Simulation summary

| formula | symmetry | case | functional | remark | result |
|---|---|---|---|---|---|
| BN | F-43m | S on N's site next to interstitial H, charge +1, spin 1/2, about Cs symmetry, nucleus: N with 4 B at 1.53 to 1.57 Å, 3.6 Å from the atom with the most spin, mean of 2 alike | r2SCAN on HSE06 geometries | this charge is never the stable one; in a test radical the isotropic part was over 25% off the all-electron value | a_iso(¹⁴N) 7.77 MHz; ¹⁴N anisotropic hyperfine constant b (A∥ = a + 2b) 0.53 MHz |
| hexagonal gallium(III) nitride | - | indium–vacancy complex (In_Ga–Vac_Ga), charge -2, spin 1/2, about Cs symmetry, nucleus: N with 2 Ga at 1.90 Å and 1 In at 2.07 Å, with the most spin | HSE06 hybrid DFT | - | a_iso(¹⁴N) 40.0 MHz; ¹⁴N anisotropic hyperfine constant b (A∥ = a + 2b) 38.0 MHz; CQ(¹⁴N) 4.15 MHz; η 0.09; spin-up minus spin-down electron count in the atom's Voronoi cell 0.835 electrons; s contribution to the site's PAW-sphere spin magnetisation 0.025 electrons |
| wurtzite aluminium nitride | P6_3mc | zirconium–zirconium complex (Zr_Al–Zr_Al), charge -1, spin 1/2, about Cs symmetry, nucleus: N with 3 Al at 1.87 to 1.88 Å and 2 Zr at 2.17 to 2.62 Å, 2.62 Å from the atom with the most spin | PBEsol on HSE06 geometries | - | a_iso(¹⁴N) -1.73 MHz; ¹⁴N anisotropic hyperfine constant b (A∥ = a + 2b) 1.28 MHz; CQ(¹⁴N) -0.99 MHz; spin-up minus spin-down electron count in the atom's Voronoi cell 0.041 electrons |
| α-aluminium oxide | - | gallium–nitrogen complex (Ga_Al–N_O), charge +2, spin 1/2, about C1 symmetry, nucleus: N with 1 O at 1.44 Å and 3 Al at 1.96 to 2.10 Å, part of the defect and with the most spin | r2SCAN on HSE06 geometries | in a test radical the isotropic part was over 25% off the all-electron value | a_iso(¹⁴N) 54.6 MHz; ¹⁴N anisotropic hyperfine constant b (A∥ = a + 2b) 39.3 MHz |